Calculated properties

Q: What does r2SCAN+rVV10 give for pyridine adsorbed on Si(111), with one H on each top Si atom (coverage 0.87 per nm², intact)?
A: The deformation energy of the surface is 0.01 eV, the deformation energy of the adsorbate is 0.00 eV, the interaction energy of the deformed adsorbate and surface is -0.31 eV and the nonlocal dispersion term of the adsorption energy is -0.22 eV.

Task: estimate the r2SCAN+rVV10 result for TeEt2 adsorbed on α-cristobalite SiO2(101) with 4.9 single silanols per nm² (coverage 0.61 per nm², intact).
Answer: deformation energy of the surface 0.11 eV, deformation energy of the adsorbate 0.03 eV, interaction energy of the deformed adsorbate and surface -0.87 eV and nonlocal dispersion term of the adsorption energy -0.33 eV